[r2SCAN+rVV10] free-standing Hf₀.₅Zr₀.₅O₂ slab (parent phase: polar orthorhombic Pca21, orientation: (011), cation layers: 8), polar axis c, Hf and Zr in alternate planes, with 1 H2O taken up on each face and 1 × (H⁺ taken off on the positive face and H⁺ added on the negative face) per 37 Å² cell (remark: not checked against measurements): eff. coordination no., cation layer 1 from the positive-polarization side = 5.6, eff. coordination no., cation layer 2 from the positive-polarization side = 6.5, eff. coordination no., cation layer 3 from the positive-polarization side = 6.8, eff. coordination no., cation layer 4 from the positive-polarization side = 6.7, eff. coordination no., cation layer 5 from the positive-polarization side = 6.7, eff. coordination no., cation layer 6 from the positive-polarization side = 6.7
[r2SCAN+rVV10] substrate-free HfO₂ film 6 cation layers thick, cut parallel to the (010) plane of the antipolar Pbca crystal, indexed on a 10.0 × 5.2 × 5.0 Å cell, bare (remark: not checked against measurements): eff. coordination no., cation layer 1 from the surface, avg. of both faces = 5.2, eff. coordination no., cation layer 2 from the surface, avg. of both faces = 6.7, eff. coordination no., cation layer 3 from the surface, avg. of both faces = 6.9
[r2SCAN+rVV10] free-standing ZrO₂ slab (parent phase: polar orthorhombic Pca21, orientation: (111), cation layers: 5), polar axis c, 1×2 cell, with 3 × (OH⁻ added on the positive face and H⁺ added on the negative face) per 92 Å² cell (remark: not checked against measurements): eff. coordination no., cation layer 1 from the positive-polarization side = 5.8, eff. coordination no., cation layer 2 from the positive-polarization side = 6.9, eff. coordination no., cation layer 3 from the positive-polarization side = 6.7, eff. coordination no., cation layer 4 from the positive-polarization side = 6.7, eff. coordination no., cation layer 5 from the positive-polarization side = 5.9
[r2SCAN+rVV10] freestanding anatase (I41/amd) TiO₂ (001) slab with 6 cation layers, at +2% biaxial strain, bare (remark: not checked against measurements): eff. coordination no., cation layer 1 from the surface, avg. of both faces = 3.9, eff. coordination no., cation layer 2 from the surface, avg. of both faces = 6.0, eff. coordination no., cation layer 3 from the surface, avg. of both faces = 6.0